compound  symmetry  system  observed  method  remark  total (electronic + ionic) dielectric constant
rutile SnO₂  P4₂/mnm, No. 136  -  static permittivity = 14 (cassiterite, natural mineral, dielectric-liquid separation method)  PBEsol  doubtful  12.3
Mg₄ZrSnO₈  F4̄3m, No. 216  -  -  PBEsol  -  9.7
ScInO₃  R3̄, No. 148  -  -  PBEsol  -  13.5
LiYS2  R-3m  -  -  PBEsol  -  17.5
Y₂HfGeO₇  Cm, No. 8  +1.6% uniaxial strain along [010]  -  PBEsol  -  10.1
Ga2AlP3  Imm2  +4.5% shear strain between [001] and [100]  -  PBE  -  12.1
MgS  P6₃mc, No. 186  -  MgS (rock salt, Fm-3m): static permittivity = 11  PBEsol  -  6.7
Ga₄Al₂P₅As  Pmm2, No. 25  -  -  PBEsol  -  12.2
Na₆Cl₅Br  Cmmm, No. 65  -1.5% biaxial strain in the (010) plane  -  PBE  -  6.4
Ga₂AlN₃  P3m1, No. 156  -  -  PBEsol  -  9.7
TiO₂  Fd3̄m, No. 227  -  TiO2 (rutile, P42/mnm): static permittivity = 104 (ceramic, microwave frequency)  PBEsol  -  7.1
sanmartinite (ZnWO₄)  -  -1.5% uniaxial strain along [100]  unstrained ZnWO4 (P2/c): static permittivity = 16.6  PBEsol  -  18.5
NiAs-type MgTe  -  -  MgTe (β, wurtzite, P63mc): static permittivity = 6.1  r2SCAN  -  18.4
anatase-type ZrO2  I41/amd  on the lattice of SnO2  unstrained ZrO2 (phase not stated): static permittivity = 25 (approximate value)  PBEsol  -  15.4
TiGeO₄  Cmmm, No. 65  -  -  PBE  doubtful  149.2
MgLa₂S₄  Fd3̄m, No. 227  at 1.5 GPa  -  PBEsol  -  14.7